Simulation summary

compound, space group, case, method, remark, result
B2 NiMn, -, -3% uniaxial strain along [111], PW91, -, density of states within about 0.2 eV of the Fermi energy 0.774 states/eV per atom; ⟨v_F⟩ 3.393 10⁵ m/s; spin polarization near E_F -64.36 %; largest atomic spin magnetic moment 3.342 μ_B
Sc₄YN₅, "R3̄m, No. 166", -, LDA, -, density of states within about 0.2 eV of the Fermi energy 0.035 states/eV per atom
PtPd, R-3m, -, LDA, -, density of states within about 0.2 eV of the Fermi energy 2.002 states/eV per atom; ⟨v_F⟩ 3.138 10⁵ m/s
ZrHf₂C₂Si, "P3m1, No. 156", -3.6% biaxial strain in the (0001) plane, r²SCAN, -, density of states within about 0.2 eV of the Fermi energy 0.244 states/eV per atom
HfTa2MoC4, R3m, -, r²SCAN, -, density of states within about 0.2 eV of the Fermi energy 0.310 states/eV per atom
2H-silver, -, +1% uniaxial strain along [0001], PBEsol, -, density of states within about 0.2 eV of the Fermi energy 0.296 states/eV per atom
NbWGe₂Si₂, "Cm, No. 8", -, PBE+SOC, -, density of states within about 0.2 eV of the Fermi energy 0.272 states/eV per atom
MnFePtPd, P4mm, -, PBEsol, not the ground state, density of states within about 0.2 eV of the Fermi energy 0.675 states/eV per atom; ⟨v_F⟩ 4.221 10⁵ m/s; spin polarization near E_F -40.54 %; largest atomic spin magnetic moment 3.557 μ_B
LiCuPbN2, P-4m2, -, PBEsol, doubtful, density of states within about 0.2 eV of the Fermi energy 0.160 states/eV per atom
CoSe, P63/mmc, +1.5% uniaxial strain along [0001], PBEsol, -, density of states within about 0.2 eV of the Fermi energy 0.936 states/eV per atom; strain energy 1.733 meV/atom; σ_uniaxial (tensile > 0) 2.690 GPa
B2 CoGa, -, -, WC, -, density of states within about 0.2 eV of the Fermi energy 0.636 states/eV per atom; ⟨v_F⟩ 2.662 10⁵ m/s
PdHg₇, "Pmm2, No. 25", on the lattice of PdAg7, PW91, -, density of states within about 0.2 eV of the Fermi energy 0.257 states/eV per atom
ordered Hf₀.₂₅Zr₀.₇₅C, "P4/mmm, No. 123", -, PBEsol, -, density of states within about 0.2 eV of the Fermi energy 0.146 states/eV per atom
ZrTi₃Si₃Ge, "Pm, No. 6", "+3.6% biaxial strain in the (001) plane, other dimensions held", PBEsol, -, density of states within about 0.2 eV of the Fermi energy 0.411 states/eV per atom; strain energy 40.96 meV/atom; avg. in-plane stress (+ = tension) 10.95 GPa
SrNbO₂Se, "P4/mmm, No. 123", -, PBE, -, density of states within about 0.2 eV of the Fermi energy 0.301 states/eV per atom
AuAg₂Sn, "P6̄m2, No. 187", -, PBEsol, doubtful, density of states within about 0.2 eV of the Fermi energy 0.314 states/eV per atom; ⟨v_F⟩ 10.55 10⁵ m/s